With HSE06 hybrid DFT, we obtain for a neutral Ca-on-Sr antisite defect in triclinic As3CaSrZn2 (P-1) (cell size N_atoms = 28) a calculated largest eigenvalue gap in the neighborhood of the Fermi level of 0.832 eV and a calculated HOMO-LUMO gap of 0.832 eV.
Calculations on a sheet of Pd3NiSe8 (C2/m) (1 layer) with HSE06+D3(BJ) yield a calculated E_g (direct) of 1.487 eV.
Calculations on orthorhombic Co2NiPd3Ti6 (Cmmm) with r2SCAN meta-GGA (remark: doubtful: the cell and its end members may not have kept one structure) yield a ΔH_mix relative to Ti2CoPd (P4/mmm) and Ti2NiPd (P4/mmm) of 1.201 meV per atom.
With HISS, we obtain for monoclinic As4CaIn2Sr2 (110) (C2/m) (film thickness 8.1 Å) an electron affinity (EA) of 3.86 eV.
With r2SCAN+SOC, we obtain for Br incorporated on the Se sublattice (site 3 of 3) in triclinic Sc5Se5Te (P-1) (on 1 of 15 sublattice sites) a density of states N(E) averaged over approximately E_F ± 0.4 eV of 0.498 states/eV per atom.
Calculations on hexagonal Au3Mn (0001) (P63/mmc) (film thickness 11.7 Å) with HSE06 hybrid DFT (remark: not the ground state; doubtful: it includes the strain energy of another functional's geometry) yield a surface energy of 0.83 J m-2.
Calculations on tetragonal CaGe2MnPd (I-4m2) with SevenNet-0 (machine-learned potential) yield an incompressibility of 68 GPa.
With r2SCAN meta-GGA, we obtain for Ag2Ga2GeO6 (C2/m) an electron band mass of 0.40 m0.
Calculations on YNi2Ga (P63/mmc) with HSE06 hybrid DFT yield a density of states N(E) averaged over approximately E_F ± 0.2 eV of 0.421 states/eV per atom.
With HSE06 hybrid DFT, we obtain for monoclinic Ag2In3 (100) (C2/m) (film thickness 13.5 Å) a calculated band gap E_g of 0.00 eV.
Calculations on rhombohedral Ti2V2W3 (R-3m) with PET-OMat-S (machine-learned potential) yield a lowest zone-center optical phonon frequency (negative if imaginary) of 106.6 cm-1.
With HSE06 hybrid DFT, we obtain for a (010) thin film of AuSn4 (approximately 12 Å thick, with Ge on the outermost Sn sites) a calculated band gap E_g of 0.00 eV.